[r²SCAN] CaCd2O3 (space group P-3m1) (remark: without LO-TO splitting): highest-frequency Γ mode without LO–TO splitting = 478 cm^-1
[GGA-PBEsol] Ag2SiSe3 (space group Cmc21): electron effective mass = 0.09 m0
[HSE] LaLiSTe (space group R-3m), +1.5% biaxial strain in the (10-10) plane: cell parameter a = 4.672 Å, unit cell dimension c = 35.14 Å, density ρ = 4.519 g/cm³, mean NN distance = 2.829 Å, distance from tellurium to the closest atom in its first coordination shell = 2.838 Å, maximum first-shell bond length around tellurium = 2.865 Å
[GGA-PBEsol] ZrRh2Ga (space group I4/mmm): mean atomic volume = 15.2 Å³ per atom
[r²SCAN] ScZrRuZn (space group F-43m): electrical resistivity at 300 K = 40.7 uOhm cm
[r²SCAN] VMo (space group Cmmm): cell parameter a = 3.072 Å, lattice parameter b = 4.441 Å, unit cell dimension c = 4.221 Å, density ρ = 8.472 g/cm³, mean NN distance = 2.610 Å, average distance d_avg from Mo to the 8 nearest atoms = 2.655 Å
[MACE-MPA-0 (machine-learned potential)] Zr4GeSi (space group I422), -4.5% biaxial strain in the (100) plane, other dimensions held: lowest optical-branch frequency at the BZ center (negative for an imaginary mode) = 124.0 cm^-1
[PET-OMat-S (machine-learned potential)] LuNi4Au (space group F-43m), on the lattice of HfNi4Au: lowest optical-branch frequency at the BZ center (negative for an imaginary mode) = 114.7 cm^-1
[r²SCAN] TiRu2RhAl2 (space group P4mm): ρ_ph(300 K) in the ab plane = 9.028 uOhm cm, phonon resistivity ρ_ph parallel to c at T = 300 K = 7.165 uOhm cm, λ = 0.167, electronic mean free path at T = 300 K = 18.55 nm
[PET-OMat-S+D3(BJ) (machine-learned potential)] Cd3ZnTe4 (space group Amm2), -3% uniaxial strain along [100] (remark: without LO-TO splitting): highest-frequency Γ mode without LO–TO splitting = 169 cm^-1
[HSE] L12 Ni3Co, +2.4% biaxial strain in the (001) plane (remark: doubtful: the cells may be in different spin or electronic states, so their differences needn't come from the stated change): lowest optical-branch frequency at the BZ center (negative for an imaginary mode) = 197.0 cm^-1
[MACE-MPA-0 (machine-learned potential)] V3CN2 (space group Amm2): formation energy from the elements = -0.58 eV/atom